rhombohedral lanthanum aluminate, +1% biaxial strain in the (11-20) plane | mBJ | hole mass (harmonic mean over directions): 1.528 m_e
orthorhombic AlScO3 (Pnma) | HSE06 | computed smallest direct gap: 5.175 eV
tetragonal Mn4AuZn3 (P4/mmm), +1% uniaxial strain along [100] | MACE-MPA-0 (machine-learned potential) | energy relative to the unstrained cell: -0.024 meV/atom | uniaxial stress, positive in tension: -0.055 GPa
trigonal Al2InGaO6 (P-3m1), +0.8% biaxial strain in the (0001) plane | MACE-MPA-0 (machine-learned potential) | volume: 11 Å³ per atom
InScNP (P3m1) | LDA | hole mass (harmonic mean over directions): 0.319 m_e | shear modulus (Hill average): 31.49 GPa | Young's modulus (Hill average): 85.37 GPa | elastic constant C11: 161.2 GPa | elastic constant C12: 84.24 GPa
orthorhombic Cs4PF (Pmn21), +1.5% biaxial strain in the (001) plane | GGA-PBEsol | volume: 45 Å³ per atom
cubic Li2PdAu (Fm-3m) | LDA | density of states within about 0.2 eV of the Fermi level: 0.217 states/eV per atom | mean Fermi velocity: 10.81 10⁵ m/s | shear modulus (Hill average): 26.16 GPa | Young's modulus (Hill average): 71.77 GPa | elastic constant C11: 102.9 GPa | elastic constant C12: 88.68 GPa
orthorhombic CoNi2RhAl4 (Fmm2) | GGA-PBEsol | formation energy: -0.7 eV per atom
cubic W6PtAg (Pm-3) | PET-OMat-S (machine-learned potential) | volume: 16 Å³ per atom
hexagonal cobalt monosilicide (P63/mmc), started as NiAs type | GGA-PBEsol | volume: 12 Å³ per atom
tetragonal MgZn5O6 (P-4m2), +0.75% uniaxial strain along [100] | rigid-ion Morse (force field) | energy relative to the unstrained cell: 0.198 meV/atom | uniaxial stress, positive in tension: 0.708 GPa
tetragonal Ca2FeTaO6 (P4/mmm), on the lattice of Pb2FeTaO6 | GGA-PBE | net magnetic moment: 0.4 μB per atom